Calculated properties

crystal  space group  method  remark  result
Na₅HBr₃F  Cm  PBEsol+D3(BJ)  doubtful  directionally averaged hole effective mass (harmonic mean) 3.863 m0
AlPTe3Se  P1  DFT-r2SCAN  -  directionally averaged hole effective mass (harmonic mean) 0.635 m0
Be₄Te₃S  Pm  rVV10  -  directionally averaged hole effective mass (harmonic mean) 0.340 m0; Voigt–Reuss–Hill shear modulus 17.66 GPa; Hill-averaged Young's modulus 44.41 GPa; highest Γ-point phonon frequency of the simulation cell 539.6 cm^-1; ΔH_mix relative to BeTe (R3̄m) and BeS (R3̄m) 46.83 meV atom⁻¹; VRH Poisson's ratio 0.257
Ca₂OsO₆  P3̄  DFT (LDA)  doubtful  directionally averaged hole effective mass (harmonic mean) 1.976 m0
Sc₄Al₃N₇  R3m  DFT-r2SCAN  -  directionally averaged hole effective mass (harmonic mean) 0.463 m0
LiZnSbO₄  I4̄  DFT-r2SCAN  doubtful  directionally averaged hole effective mass (harmonic mean) 4.806 m0
AgCuZnSiTe₄  I4̄  DFT-PBEsol  -  directionally averaged hole effective mass (harmonic mean) 0.142 m0; Voigt–Reuss–Hill shear modulus 21.72 GPa; Hill-averaged Young's modulus 57.53 GPa; second-order elastic constant C11 73.54 GPa; second-order elastic constant C12 44.36 GPa; second-order elastic constant C13 45.72 GPa
BaCuSbSe₃  P2₁/m  DFT-r2SCAN  doubtful  directionally averaged hole effective mass (harmonic mean) 1.406 m0
TlHSe  I4mm  DFT (LDA)  -  directionally averaged hole effective mass (harmonic mean) 0.309 m0
Rb2KInI4  P2/m  optB88-vdW  doubtful  directionally averaged hole effective mass (harmonic mean) 1.584 m0
HfCrSi₂C₄  P3m1  r2SCAN+rVV10  doubtful: the gap is so narrow that the bands may be inverted  directionally averaged hole effective mass (harmonic mean) 0.271 m0
Mg₅HgO₆  P3̄m1  mTASK  doubtful  directionally averaged hole effective mass (harmonic mean) 2.897 m0
InAl₃P₂Sb₂  Cm  r2SCAN+SOC  -  directionally averaged hole effective mass (harmonic mean) 0.221 m0
Mg2TaN3  C2/c  DFT-r2SCAN  -  directionally averaged hole effective mass (harmonic mean) 0.615 m0
AlGa₃Se₂S₂  Pm  SCAN+rVV10  -  directionally averaged hole effective mass (harmonic mean) 0.395 m0
Al₂AsSb  P4̄m2  DFT-PBEsol  -  directionally averaged hole effective mass (harmonic mean) 0.189 m0; Voigt–Reuss–Hill shear modulus 33.53 GPa; Hill-averaged Young's modulus 85.14 GPa; second-order elastic constant C11 112.6 GPa; second-order elastic constant C12 26.17 GPa
CaAlGaSe4  Ama2  rev-vdW-DF2  doubtful  directionally averaged hole effective mass (harmonic mean) 0.608 m0
Cs₃AuI₂  I4/mmm  DFT-PBEsol  -  directionally averaged hole effective mass (harmonic mean) 1.121 m0; Voigt–Reuss–Hill shear modulus 4.44 GPa; Hill-averaged Young's modulus 11.57 GPa; second-order elastic constant C11 15.61 GPa; second-order elastic constant C12 11.56 GPa
KCP  Cc  HISS+SOC  doubtful  directionally averaged hole effective mass (harmonic mean) 6.110 m0
Zn₅Se₄Te  R3m  DFT-r2SCAN  -  directionally averaged hole effective mass (harmonic mean) 0.314 m0
SrTe₃  P4/mbm  WC  -  directionally averaged hole effective mass (harmonic mean) 0.221 m0
Bi₂S₂Se  R3̄m  rMGGAC  -  directionally averaged hole effective mass (harmonic mean) 0.762 m0
Hf2PtNiGe2  P-4m2  DFT-PBEsol  doubtful: the gap is so narrow that the bands may be inverted  directionally averaged hole effective mass (harmonic mean) 0.433 m0
In₂Sb₂S₃Se₃  R3m  DFT (LDA)  -  directionally averaged hole effective mass (harmonic mean) 0.422 m0
BeMg₃Te₄  I4̄2m  TASK  -  directionally averaged hole effective mass (harmonic mean) 0.489 m0
K₂GeBr₄  C2/m  DFT-PBEsol  -  directionally averaged hole effective mass (harmonic mean) 1.022 m0; Voigt–Reuss–Hill shear modulus 9.55 GPa; Hill-averaged Young's modulus 24.18 GPa; VRH Poisson's ratio 0.265; polycrystalline longitudinal sound velocity 2.882 km s⁻¹
KLi₂Cu₃P₂  R3̄m  DFT-r2SCAN  -  directionally averaged hole effective mass (harmonic mean) 0.163 m0
HfPt₂Se₆  R3̄  r2SCAN+D3(BJ)-ATM  -  directionally averaged hole effective mass (harmonic mean) 0.554 m0
Pb₂Zn₃Se₃Te₂  R3m  vdW-DF3-opt2  -  directionally averaged hole effective mass (harmonic mean) 0.321 m0
Cd₄SSeTe₂  I4̄2m  DFT-PBEsol  -  directionally averaged hole effective mass (harmonic mean) 0.138 m0; Voigt–Reuss–Hill shear modulus 14.81 GPa; Hill-averaged Young's modulus 40.27 GPa; second-order elastic constant C11 60.35 GPa; second-order elastic constant C12 42.29 GPa
Mg₃PI₃  Pm  DFT-PBEsol  doubtful  directionally averaged hole effective mass (harmonic mean) 0.619 m0
SbGaS₃  R3c  DFT-r2SCAN  -  directionally averaged hole effective mass (harmonic mean) 0.548 m0; highest Γ-point phonon frequency of the simulation cell 337.1 cm^-1